Simulation summary

HfO2 (P42/nmc), +1% uniaxial strain along [001] / PBEsol / lowest zone-center optical phonon frequency (negative if imaginary): 89.78 1/cm
ordered In$_{0.5}$Ga$_{0.5}$N (R$\bar{3}$m) / optB88-vdW / lowest zone-center optical phonon frequency (negative if imaginary): 95.16 1/cm
tungsten oxide (WO$_{3}$) (Pm$\bar{3}$m), biaxially strained by -0.5% in the (001) plane / PBE / lowest zone-center optical phonon frequency (negative if imaginary): -290.2 1/cm
h-BN, under biaxial strain of -2.25% in the (0001) plane, other dimensions fixed / rev-vdW-DF2 / lowest zone-center optical phonon frequency (negative if imaginary): 37.82 1/cm
thallium tantalum oxide (TlTaO$_{3}$) (Pbcm) / SevenNet-l3i5 (machine-learned potential) / lowest zone-center optical phonon frequency (negative if imaginary): -28.90 1/cm
indium fluoride (InF$_{3}$) (R$\bar{3}$c) / PBE / lowest zone-center optical phonon frequency (negative if imaginary): 95.40 1/cm / one-third of the trace of the high-frequency dielectric tensor: 2.272 / polarization-averaged long-wavelength refractive index: 1.507 / Δn (n$_{e}$ − n$_{o}$): 0.012; vs experiment: refractive index 1.453 (at 589 nm)
ordered Al$_{0.75}$Sc$_{0.125}$In$_{0.125}$N (R$\bar{3}$m) / SevenNet-0+D3(BJ) (machine-learned potential) / lowest zone-center optical phonon frequency (negative if imaginary): 78.80 1/cm
ε-Fe / PBEsol / lowest zone-center optical phonon frequency (negative if imaginary): 246.4 1/cm
tantalum niobium oxide (TaNbO$_{5}$) (Pm), biaxially strained by +2.4% in the (001) plane / PET-OMAD-S (machine-learned potential) / lowest zone-center optical phonon frequency (negative if imaginary): -314.9 1/cm
Y6InGaN8 (C2/m) / PET-OMAD-S (machine-learned potential) / lowest zone-center optical phonon frequency (negative if imaginary): -49.17 1/cm
ordered In$_{0.5}$Al$_{0.5}$P$_{0.5}$Sb$_{0.5}$ (P$\bar{4}$m2), same cell size and shape as InAlAsSb / r2SCAN / lowest zone-center optical phonon frequency (negative if imaginary): 52.65 1/cm
sodium copper sulfide (NaCuS) (P4/nmm), biaxially strained by +1% in the (001) plane / LDA / lowest zone-center optical phonon frequency (negative if imaginary): 81.23 1/cm
ordered ScIn$_{0.5}$Al$_{0.5}$O$_{3}$ (R3), 6 GPa / PBEsol / lowest zone-center optical phonon frequency (negative if imaginary): 172.0 1/cm / one-third of the trace of the high-frequency dielectric tensor: 4.453 / polarization-averaged long-wavelength refractive index: 2.110 / Δn (n$_{e}$ − n$_{o}$): -0.065
Ti-Cu-Al compound TiCuAl (P3m1) / PBE / lowest zone-center optical phonon frequency (negative if imaginary): 82.68 1/cm
ordered W$_{0.5}$Mo$_{0.5}$S$_{1.5}$Se$_{0.5}$ (P3m1), 1 GPa / PBE+D3(BJ) / lowest zone-center optical phonon frequency (negative if imaginary): 34.20 1/cm / one-third of the trace of the high-frequency dielectric tensor: 12.91 / polarization-averaged long-wavelength refractive index: 3.593
molybdenum telluride (MoTe$_{2}$), 2D sheet, uniaxial strain ε$_{yy}$ = -0.8%, y in-plane and ⊥ shortest lattice vector / r2SCAN / lowest zone-center optical phonon frequency (negative if imaginary): 117.4 1/cm